- Na$_{2}$CsH$_{2}$F in Immm, orthorhombic, (010) surface plane, 4.6 Å thin film: DFT (r2SCAN) electron affinity χ 0.4 eV
- In$_{3}$P$_{2}$O$_{8}$ in I-43d, cubic, S dopant on a P site, 1 out of 8: MACE-MPA-0 (machine-learned potential) ΔE$_{sub}$ 3.5 eV
- PtN$_{2}$ in Pa-3, cubic, Zn dopant on a N site, 1 out of 16: DFT (r2SCAN) lattice parameter a 4.928 Å, average nearest-neighbor distance at the doped site 1.782 Å, volume change per atom 6.353 %
- Ti$_{6}$C$_{3}$N$_{2}$ in C2/m, monoclinic, (110) surface plane, 13.0 Å thin film: SG4 density of states within about 0.2 eV of the Fermi energy 0.465 states/eV per atom
- TaNb6Mo2 in C2/m: DFT (PBEsol) (remark: without LO-TO splitting) highest Γ-point phonon frequency 233 cm⁻¹
- ZrSc$_{3}$ in P-6m2, hexagonal: vdW-DF-cx density of states within about 0.4 eV of the Fermi energy 1.629 states/eV per atom
- AgCo in P3m1, trigonal, (11-20) surface plane, 8.1 Å thin film: DFT (PBEsol) magnetic moment per atom 0.9 μ_B/atom
- ZrHfSSe$_{3}$, atomically thin sheet: hybrid DFT (HSE06) theoretical widest DOS gap near the Fermi level E$_{F}$ 1.415 eV, theoretical energy gap between occupied and unoccupied states 1.415 eV
- Zn$_{2}$Hg$_{2}$MgTe$_{5}$ in I-4m2, tetragonal: DFT (PBEsol) average volume per atom 32 A^3/atom
- PdGeBi in C2/m, monoclinic: DFT (r2SCAN) shortest nearest-neighbor distance 2.526 Å
- BaPd3Ge in Imma, Si substituting for Ge, 1 in 6: rev-vdW-DF2 density of states within about 0.4 eV of the Fermi energy 0.415 states/eV per atom
- YLaO$_{2}$ in R-3m, rhombohedral: hybrid DFT (HSE06) (remark: doubtful: it includes the strain energy of another functional's geometry) formation energy per atom -3.0 eV atom⁻¹
- Y3RhNi in P21/m, (010) surface, 3.9 Å film: DFT (PBEsol) work function 2.9 eV
- ZrLiSe$_{2}$ in P-3m1, trigonal, (10-10) surface plane, 9.6 Å thin film: mBEEF (remark: doubtful: it includes the strain energy of another functional's geometry) γ$_{surf}$ 0.5 J/m²
- In5Cl3I2 in C2/m: DFT (LDA) conduction-band effective mass 0.29 mₑ
- Ti7VMo4Co4 in Fd-3m, far pair: PET-OMAD-S (machine-learned potential) pair interaction energy E$_{int}$ (negative values indicate attraction) 0.142 eV